DFT results

* PtNiS₂ in Pmmm, #47, ε_biax = +1.5% in the (001) plane: DFT (PBE) volume 18 Å³ per atom
* hexagonal Na₂CO₃, ε_biax = +4.5% in the (0001) plane: PET-OMAD-S (machine-learned potential) energy relative to the unstrained cell 17.27 meV/atom, mean in-plane stress, positive in tension 4.736 GPa
* CdAgZn₂ in Fm-3m, #225: DFT (PBE) lowest optical phonon at the zone centre (negative if imaginary) 120.9 cm⁻¹
* MoSSe in Cm, #8, ε_biax = +1.5% in the (100) plane: GFN1-xTB (tight binding) (remark: doubtful: it relaxed to a cell whose proportions differ from the given one's by over 8%) volume 20 Å³ per atom
* MoS₂, nanosheet, uniaxially strained in-plane by +1.5%, normal to a shortest lattice vector: non-SCC DFTB+LJ (tight binding) lowest optical phonon at the zone centre (negative if imaginary) 478.7 cm⁻¹
* Y₂GeSiO₇ in Pm, #6, ε_biax = -1% in the (001) plane: TPSS computed smallest direct gap 4.433 eV
* P4O3S3 in C2: PBE+D3(BJ) bulk modulus 21 GPa
* Ga4TeSeS2 in Pm: DFT (PBEsol) energy of formation -0.4 eV per atom
* K₃Na₃Cu₆As₄ in Cm, #8, ε_biax = -2.25% in the (001) plane: DFT (PBEsol) (remark: doubtful) mean electron mass 0.30 electron masses
* Zr₄AgCu in C2/m, #12: PET-OMAD-S (machine-learned potential) shear modulus (Hill average) 34.62 GPa, Young's modulus (Hill average) 93.66 GPa, Poisson's ratio (Hill average) 0.353, longitudinal speed of sound in a polycrystal 4.493 km/s, transverse speed of sound in a polycrystal 2.143 km/s, elastic Debye temperature 265.7 K
* VPtTe4 in P2/m, -1.5% biaxial strain in the (100) plane: PBE+D3(BJ) volume 24 Å³ per atom
* PdAu in Pm-3m, #221: AM05 bulk modulus 183 GPa
* NbMoO₅ in I4mm, #107: r2SCAN meta-GGA (remark: doubtful: it includes the strain energy of another functional's geometry) energy of formation -2.3 eV per atom
* LuYAl₂O₆ in P4/mmm, #123: HSE06@PBE computed band gap 4.8 eV
* SbVP2Br2 in P-6m2: revPBE (remark: doubtful: it includes the strain energy of another functional's geometry) energy of formation -0.1 eV per atom
* ZnGeN₂ in R3m, #160: PBE+D3 shear modulus (Hill average) 72.62 GPa, Young's modulus (Hill average) 186.9 GPa, elastic constant C11 257.5 GPa, elastic constant C12 108.0 GPa, elastic constant C13 71.48 GPa, elastic constant C33 296.7 GPa